hexagonal La2O3, Al–vacancy complex (Al(La)–V(La)), charge state -3 / r2SCAN meta-GGA (remark: such values missed their lab check) / initial-state O 1s core-level binding energy shift relative to the pristine crystal for an atom 1.3 Å from the defect center -0.67 eV / initial-state O 1s core-level binding energy shift relative to the pristine crystal for an atom 1.9 Å from the defect center -0.51 eV / initial-state chemical shift of the O 1s binding energy with respect to the defect-free host, averaged over 2 atoms located 2.9 Å from the center of the defect -0.22 eV / initial-state chemical shift of the O 1s binding energy with respect to the defect-free host, averaged over 2 atoms located 3.1 Å from the center of the defect -0.64 eV / initial-state O 1s core-level binding-energy shift relative to the perfect crystal (single atom 3.6 Å from the defect center, lower value of the 2 inequivalent sites at that distance) -0.60 eV / initial-state ΔEB(O 1s) w.r.t. perfect crystal (one atom at r = 3.6 Å from defect center, higher-valued of 2 site types at this r) -0.52 eV
substitutional Al on an Hf site near the amorphous HfO2/amorphous Al2O3 interface, layer: amorphous HfO2, distance from interface 2: 5.5 Å, bonded atoms: 6 O / HISS (remark: one site in one model; a metastable level in HSE06; involves a charge at which the stack's own anions bond to each other; the same calculation in HSE06 missed its lab check) / Et − Ev (+1/0), a-HfO2 1.99 eV
InP, Cd–H complex (Cd(In)–H(i)), charge 0, C3v symmetry, local vibrational mode: the 2nd highest of 3 found about its light atoms, a bend or wag of H across its bond to P, 2-fold degenerate / PBEsol at r2SCAN's lattice / vibrational wavenumber in the harmonic approximation using a cell with 64 sites and a single k point 456 cm⁻¹
protolytic elimination of CH3OH from Hf(CH3O)4 + CH3SH to form Hf(CH3O)3(CH3S) in the gas phase / transition-state theory with Eckart tunneling on r2SCAN-D4//ωB97X-D3(BJ) (remark: the same calculation in ωB97M-V missed its lab check on rates) / log₁₀ of the second-order rate constant (cm³ molecule⁻¹ s⁻¹) in the infinite-pressure limit at 100 °C -15.3 / log₁₀ of the second-order rate constant (cm³ molecule⁻¹ s⁻¹) in the infinite-pressure limit at 200 °C -14.8 / log₁₀ of the second-order rate constant (cm³ molecule⁻¹ s⁻¹) in the infinite-pressure limit at 300 °C -14.5 / log₁₀ of the second-order rate constant (cm³ molecule⁻¹ s⁻¹) in the infinite-pressure limit at 400 °C -14.4
amorphous oxide with a metal composition of In:Ga:Zn = 1:1:2, O atom (bonded to 1 In, 1 Ga and 2 Zn; 3.19 Å from the defect) at an O vacancy holding one H (charge -1; as H on metal; the missing O was bonded to 2 Ga and 1 Zn; nearest metals Ga at 1.5 Å, Ga at 1.7 Å, Zn at 2.1 Å, Zn at 3.2 Å and Zn at 3.4 Å) / r2SCAN meta-GGA (remark: not checked against measurements; a learned potential made the glass; metals trap two of the electrons, and in HSE06 such forms are almost never as stable as charge +1; without the cell's charged background, about 0.2 eV higher per unit of positive charge; with the core hole its sign may differ) / initial-state oxygen 1s core-electron binding energy minus its mean value in the film without defects -0.10 eV / initial-state chemical shift of the O 1s XPS binding energy from the same atom's defect-free value -0.33 eV
Zn-W co-doped h-BN-like GaN (25% Zn, 8.33% W of cation sites), constrained to be planar, σ = 0, single SQS configuration, Ga32Zn12W4N48 / r2SCAN+rVV10 (remark: not checked against measurements) / lattice parameter a 3.338 Å / unit-cell dimension along the c axis 4.735 Å
an O vacancy near the interface of amorphous HfO2 on amorphous In2O3, 4.1 Å into the amorphous HfO2 from interface 1, at a site bonded to 4 Hf, Fermi level at the VBM of amorphous In2O3, against O2 molecules / HSE06 hybrid DFT (remark: one site in one model; not checked against measurements) / formation energy (q = 0) 6.16 eV
a Ge vacancy near the interface of GeO2 on Ge(001), 3.5 Å into the Ge from interface 1, at a site bonded to 4 Ge / HSE06 hybrid DFT (remark: one site in one model; one charge is only metastable; a nearby site is lower; a lower state of another sort isn't counted; not converged with the cell's size; this method missed its lab check) / Et − Ev (0/-1), a-GeO2 3.48 eV / Ec − E(0/-1), amorphous GeO2 1.71 eV